r²SCAN run on orthorhombic GeTaO₄ [#42] finished: calculated least direct gap = 3.34 eV
r²SCAN run on monoclinic RbNaCoMnSe₃ [#8] finished: calculated least direct gap = 1.05 eV
r²SCAN run on AlPO4 [P42/mnm] finished: calculated least direct gap = 6.07 eV
r²SCAN run on chalcopyrite CuGaSe₂ [#122] finished: calculated least direct gap = 0.57 eV [observed: band gap 1.68 eV (chalcopyrite)]
HSE06+D3 run on triclinic Fe₂(S₂)(SO₄)₂·22H₂O [#2] finished: calculated least direct gap = 1.81 eV, density = 1.69 g/cm³
r²SCAN run on orthorhombic calcium ruthenium selenide CaRu₂Se₅ [#29] finished: calculated least direct gap = 0.90 eV
HSE06 run on rhombohedral magnesium indium gallium oxide MgInGaO₄ [#160] finished: calculated least direct gap = 3.91 eV
r2SCAN+U run on rhombohedral lead iron oxide Pb₃Fe₄O₉ [#148] finished: calculated least direct gap = 2.55 eV